Calculated properties

We ran r2SCAN+U on CaNiPd3O8 in R-3m and found that its bulk modulus is 86 GPa. When Nb5Ga2Ge in I4/mcm is calculated with DFT (r2SCAN), the size of the Ge NMR quadrupolar coupling CQ is 49.0 MHz and the highest pure quadrupole resonance frequency of germanium is 8.16 MHz. We ran r2SCAN+rVV10 on C12H16Cu3N16O2 in C2/m and found that its hydrostatic pressure coefficient of the energy gap is 103 meV/GPa, its computed band gap volume deformation potential is -3.09 eV, its computed dE_g^dir/d ln V is -3.04 eV and its bulk modulus B is 30.0 GPa. We ran DFT (r2SCAN) on Sc3Co2Ag in P4/mmm and found that its Sc 3d PDOS at EF (states/eV/Sc atom) is 0.42, its Co 3d PDOS at EF (states/eV/Co atom) is 0.15 and its Ag 4d PDOS at EF (states/eV/Ag atom) is 0.045.